r²SCAN run on BiCuCaBaO5 in No. 99, neutral missing calcium atom (VCa), supercell of 36 atoms finished: mean radial displacement of the defect's first coordination shell (positive outward) = 0.242 Å, maximum host-atom displacement Δr_max = 0.330 Å
r²SCAN run on CoCr2Ge in No. 216 (remark: doubtful) finished: reflectance R at λ = 589 nm = 46.89 %, refractive index at 589 nm = 4.588, optical constant k at λ = 589 nm = 1.824, refractive index at 193 nm = 2.011, optical constant k at λ = 193 nm = 2.313
r²SCAN run on Ru2SrGeAs in No. 107, neutral strontium interstitial (Sr_{i}), 25-atom host supercell, chemical potentials taken from the elemental phases finished: ΔE_f = 4.73 eV
LDA run on MgCaGe(100) in No. 62, t_film = 18.5 Å (remark: doubtful) finished: work function = 1.64 eV
EAM (force field) run on CuPt2Co in No. 139 finished: lowest Γ-point phonon frequency excluding acoustic modes (imaginary reported as negative) = 96.51 cm⁻¹
HSE06 run on Ni2PtCo(100) in No. 119, t_film = 9.0 Å (remark: doubtful: the run may have ended in a false, metastable or unconverged electronic or spin state) finished: work function = 4.31 eV
r²SCAN run on SnPbSSe in No. 160, neutral sulfur interstitial (S_{i}), 32-atom host supercell, chemical potentials taken from the elemental phases (remark: doubtful: it includes the strain energy of another functional's geometry) finished: ΔE_f = 1.89 eV
PBEsol run on RuTlCs2F6(110) in No. 225, t_film = 9.8 Å finished: mean density of states in a window of roughly ±0.2 eV centred on E_F = 0.658 states/eV per atom, spin polarization near the Fermi level = -99.09 %, maximum atom-resolved spin moment = 0.761 μB